Simulation summary

compound, space group, case, functional, remark, formation energy [eV]
YRh2Zn3, "P6/mmm, no. 191", "neutral yttrium monovacancy, 36-site supercell, all Δμ = 0 relative to the elemental phases", r²SCAN, -, 4.0
ZrIrIn5, "P4/mmm, no. 123", "neutral indium monovacancy (12-fold site), 28-site supercell, all Δμ = 0 relative to the elemental phases", MACE-MPA-0 (machine-learned potential), -, 0.7
MgIn2Ga9, "P4/mmm, no. 123", "neutral indium on the gallium site (site 1 of 4), 24-site supercell, all Δμ = 0 relative to the elemental phases", HSE, doubtful: it includes the strain energy of another functional's geometry, 0.3
Pt6CuIn, "P4/mmm, no. 123", "neutral platinum on the indium site, 32-site supercell, all Δμ = 0 relative to the elemental phases", GGA-PBEsol, -, 1.3
La2Pd4As3P, "P-4m2, no. 115", "neutral palladium monovacancy (site 2 of 3), 40-site supercell, all Δμ = 0 relative to the elemental phases", HSE, doubtful: it includes the strain energy of another functional's geometry, 1.6
Yb5Cu2Cd, I4/mcm, "neutral Yb vacancy (14-fold site), 32-atom cell, from the pure elements", PET-OMat-S (machine-learned potential), doubtful: it relaxed to a cell whose proportions differ from the given one's by over 8%, 1.5
Au7CuSn8, "P-3m1, no. 164", "neutral gold on the tin site (site 3 of 4), 48-site supercell, all Δμ = 0 relative to the elemental phases", LDA, doubtful: it includes the strain energy of another functional's geometry, 1.0
La9ScSn2, "P4/mmm, no. 123", "neutral hydrogen in an interstitial position, 24-site supercell, all Δμ = 0 relative to the elemental phases", GGA-PBEsol, -, -0.9
Y4SiPTe2, "P2/m, no. 10", "neutral yttrium monovacancy (next to 2 P, 1 Si and 3 Te), 32-site supercell, all Δμ = 0 relative to the elemental phases", GGA-PBEsol, -, 3.9
Ca3CoMnO6, R-3c, "neutral O vacancy, 44-atom cell, from the pure elements", GGA-PBEsol, -, 3.5
Ta2MoN3, "P-62m, no. 189", "neutral tantalum on the molybdenum site, 36-site supercell, all Δμ = 0 relative to the elemental phases", SCAN+rVV10, doubtful: it includes the strain energy of another functional's geometry, -2.2
Nb2VSi2, "P4/mbm, no. 127", "neutral carbon in an interstitial position, 30-site supercell, all Δμ = 0 relative to the elemental phases", HSE, doubtful: it includes the strain energy of another functional's geometry, 0.2